First-principles data

Within r2SCAN, Li3YN2 (Ia-3) is found to have a bulk modulus of 86 GPa.

Within r2SCAN, the (21-30) surface of LuAlO3 (P63cm) is found to have a surface energy of 1.18 J/m².

AgRhZr₄ (P4/mmm) was studied in r2SCAN, where its bulk modulus equals 122 GPa.

ScDySb (P4/nmm) was studied in r2SCAN+rVV10 (remark: 4f moments left out; the magnetic order is undecided), where its magnetic moment equals 0.11 μB per atom.